Ca3NiCu [P2_1/m]; MS-PBEl; computed bandgap energy: 0.00 eV
NbNiTe5 [Cmcm], sheet, 2 layers; HSEsol; computed bandgap energy: 0.00 eV
ZrIn3, (100) thin film, about 11 Å thick; r²SCAN; computed bandgap energy: 0.00 eV
Ca3Mg2Ga4 [C2/m]; HSE06; computed bandgap energy: 0.00 eV
In5Ga3P4As4 [Cm]; HSE06; computed bandgap energy: 1.04 eV
CaMg2CdSe4 [I4/mmm]; HSE06; computed bandgap energy: 2.00 eV
NaCdAs(001) surface [Pnma], 4.0 Å film; HSE06; computed bandgap energy: 1.20 eV
Ba2Pd6AlSb [R-3m]; HISS (remark: doubtful); computed bandgap energy: 0.23 eV